When the recoil ejection of SiBr from the surface of (100) face of silicon, 2×1 reconstructed and covered with one hydrogen per dimer atom, after 5.1 hydrogen atoms per square nanometer are swapped for bromine (1.18 nm² cell, 0 K, initial velocity along the outward normal given to the whole SiBr unit, which is anchored by 3 Si-Si bonds and whose Si sits 2.08 Å below the top atom) is calculated with r2SCAN molecular dynamics (remark: not checked against measurements), the estimated residual outward kinetic energy of SiBr after escape, for a recoil energy of 17.54 eV is 7.60 eV and the estimated residual outward kinetic energy of SiBr after escape, for a recoil energy of 21.84 eV is 13.34 eV.